DFT results

Calculations on Sn2 Ti8 W1 (Immm, No. 71) with r²SCAN yield a largest magnetic moment from the spin density integrated over an atomic sphere of 0.92 μB.
With r2SCAN + spin-orbit coupling, we obtain for Be1 Cd4 Te5 (I4̄, No. 82) an energy separation between the VBM and the split-off band of 0.85 eV, a spin splitting ΔEVB of 0.00 meV and a conduction-band spin splitting Δc of 0.00 meV.
Calculations on Ca1 Cs2 Sb2 Sr1 (P4̄m2, No. 115) with r2SCAN+rVV10 shifted to the HSE06 gap yield a calculated optical absorption onset relative to Eg of 0.21 eV, a photon energy at which the direct absorption coefficient reaches 10 μm⁻¹ of 2.55 eV, an α at 589 nm (direct transitions only) of 0.00 per μm and an ideal PCE at 0.5 μm absorber thickness (direct transitions only) of 13.5 %.
Calculations on CuTeSe3 (P-1) with r2SCAN+rVV10 yield a bandgap calculated with spin–orbit coupling (SOC) of 0.00 eV.
Calculations on Fr2RbScBr6 (Fm-3m) with r2SCAN+rVV10 yield an E_f of -2.01 eV/atom.
With r²SCAN, we obtain for the 189Os Mössbauer spectrum of Sr7Os4O19 (C2/m) an average isomer shift relative to a ¹⁸⁹Ir source of -0.97 mm/s.
With r²SCAN, we obtain for Ge1 Ir1 Pr1 (Pnma, No. 62) an electron occupation of the 5d subshell per praseodymium atom of 2.3, an occupied Pr 5d band center relative to the Fermi level of -2.63 eV, an electron occupation of the 5d subshell per iridium atom of 8.0, an occupied Ir 5d band center relative to the Fermi level of -2.85 eV, an electron occupation of the 4s subshell per germanium atom of 1.4 and an occupied Ge 4s band center relative to the Fermi level of -9.32 eV.
Calculations on C2 Ca1 O4 (Pmna, No. 53) with r²SCAN yield an effective mass of electrons along the crystallographic a axis of 3.9 m_0, an electron effective mass along c of 5.5 m_0 and an electron effective mass along [010] of 6.1 m_0.
With r²SCAN, we obtain for F3 Ge3 O4 P1 (P1, No. 1) an electron effective mass for density of states calculations of 2.2 m_0, a conduction-band effective DOS at room temperature of 8.4e+19 cm⁻³, an energy separation to the next conduction band of 0.40 eV, a mh of 2.4 m_0, a hole DOS effective mass of 2.5 m_0 and an effective DOS Nv (T = 300 K) of 9.9e+19 cm⁻³.
With r²SCAN, we obtain for Mg5 Pt6 Sb1 (Immm, No. 71) an EFG tensor eigenvalue Vzz for Sb of 6.28 ×10²¹ V/m², an asymmetry parameter of the electric field gradient at Sb of 0.77, a modulus of the antimony nuclear quadrupole coupling e²Qq/h of 82.5 MHz and a position of the highest-frequency peak in the antimony NQR spectrum of 22.7 MHz.
Calculations on Ga1 P1 Zr3 (Cmcm, No. 63) with r²SCAN yield an imaginary part of the interband dielectric function at 3 eV of 12 and an imaginary part of the interband dielectric function at 5 eV of 9.9.
With r²SCAN, we obtain for Bi1 Pd3 (Pmma, No. 51) a DOS(EF) of 0.43 per eV per atom.